K2NiRhF6 (I4/mmm); r2SCAN+U; quadrupole coupling size (Ni): 18.2 MHz; highest NQR line (Ni): 9.11 MHz; field gradient Vzz (Rh): -16.2 ×10²¹ V/m²; field gradient's asymmetry (Rh): 0.00
Sb3Te2S (#164), 121Sb Mössbauer parameters; r2SCAN+rVV10; mean isomer shift against InSb: -5.37 mm/s
GdTiGe (P4/nmm); r2SCAN meta-GGA; largest spin moment within a sphere: 7.31 μB
Sr3Ir4Si4 (#71); r2SCAN meta-GGA; mean Bader charge (Sr): 1.39 e; mean Bader charge (Ir): -1.61 e; mean Bader charge (Si): 0.57 e
Sr2PdAl6 (#164); r2SCAN meta-GGA; elastic constant (C11): 82.4 GPa; elastic constant (C12): 50.3 GPa; elastic constant (C13): 41.6 GPa; elastic constant (C33): 122 GPa; elastic constant (C44): 39.7 GPa; elastic constant (C14): 10.6 GPa
CdUF6 (#225); r2SCAN+U; formation energy: -3.37 eV/atom
HgCrSbCl6 (#149); r2SCAN+U+rVV10; nearest neighbours (Cr–Cl): 2.37 Å; nearest neighbours (Sb–Cl): 2.66 Å; nearest neighbours (Hg–Cl): 3.55 Å
PaSc3Ru3 (R3m); r2SCAN meta-GGA; electrons per atom (filled shells, Ru 4d): 7.4; band centre from the Fermi level (filled shells, Ru 4d): -2.85 eV
Pd4Au3In (I4/mmm); r2SCAN meta-GGA; states at the Fermi level: 0.17 per eV per atom
SrCoO2Br (#63); r2SCAN+U shifted to the HSE06 gap; refractive index at long wavelengths: 1.88; electronic permittivity: 3.55; refractive index at 589 nm: 1.94; birefringence at long wavelengths: 0.283; birefringence at 589 nm: 0.328; Abbe number: 22
BaZnO2 (#33); r2SCAN meta-GGA; electron mass (along a): 0.33 m_e; electron mass (along b): 0.40 m_e; electron mass (along c): 0.44 m_e
W2MoMn3B4 (#38); r2SCAN meta-GGA; shear modulus: 192 GPa; Young's modulus: 463 GPa; Poisson ratio: 0.21; density: 10.9 g/cm³; hydrostatic bulk modulus: 264 GPa; universal anisotropy index: 0.21
K2BrF8 (#12); r2SCAN shifted to the HSE06 gap; refractive index at 589 nm (along b): 1.54; refractive index at 589 nm (at 24° from a): 1.55; refractive index at 589 nm (at 47° from c): 1.69
TlLa2NiO6 (#14); r2SCAN+U; Curie temperature: 44 K; mean field temperature: 55 K; Curie Weiss temperature: 55 K; magnon bandwidth: 45 meV; spin wave stiffness: 157 meV Å²; exchange stiffness: 0.47 pJ/m
Pd3ScS4 (Pm-3n); r2SCAN meta-GGA; volume: 17.9 Å³/atom
SiC (#186); r2SCAN meta-GGA; r2SCAN gap without the coupling: 2.34 eV; vs expt.: SiC (4H, P63mc): band gap = 3.26 eV (indirect)